Computed values

According to r2SCAN+rVV10, Sr2MnAs2 (No. 72) has an isochoric specific heat capacity (298 K) of 0.315 J g⁻¹ K⁻¹. At the r2SCAN+rVV10 level, YInSeS (No. 160) shows an isochoric specific heat capacity (298 K) of 0.303 J g⁻¹ K⁻¹. According to r2SCAN+U, SrFe3(PO4)3 (Imma) has an isochoric specific heat capacity (298 K) of 0.592 J g⁻¹ K⁻¹. According to r2SCAN, Bi2(SO4)(TeO3)2 (No. 15) has an isochoric specific heat capacity (298 K) of 0.323 J g⁻¹ K⁻¹.